Computed values

Sr2Cu2MnO2Se2 [I4/mmm] / r2SCAN / formation energy from the elements -1.68 eV/atom
SrMgCu [Pnma, No. 62] / PBE / formation energy from the elements -0.09 eV/atom
CsPbF3 (cesium lead fluoride) [R3c, No. 161] / PBE / formation energy from the elements -2.51 eV/atom
LiNiGa2 [Fm-3m, No. 225] / r2SCAN / formation energy from the elements -0.38 eV/atom
ZrTa7WS [P4/nmm], no spin / PBE / formation energy from the elements -0.26 eV/atom
Mn4PdCu [P4/mmm] / r2SCAN / formation energy from the elements -0.22 eV/atom
Ta2WRh [Fm-3m, No. 225] / r2SCAN / formation energy from the elements -0.26 eV/atom
YZrO2N [C2/c, No. 15] / r2SCAN / formation energy from the elements -3.10 eV/atom